Calculated properties

A Fe atom (in C4FeO4; bonded to 4 C, and to O of the surface) of the adsorbed product of the step Fe(CO)5 → Fe(CO)4* + CO on monoclinic HfO2(-111) hydroxylated to 2.3 bridged and 2.3 terminal OH groups/nm² (areal coverage of 0.76 per square nanometer) was studied in HSE06 ΔSCF on r2SCAN+rVV10 geometries (remark: its lab check passed, but had no case like this; its calibration, in a metal, may not carry over; the product may have lower forms; less sure, as electrons probably drifted into a level that the hole pulls down; less sure for a transition metal in a compound), where its core-level Fe 2p3/2 binding energy (from the vacuum level of the adsorbate-free surface, calibrated to one measured line) equals 714.74 eV.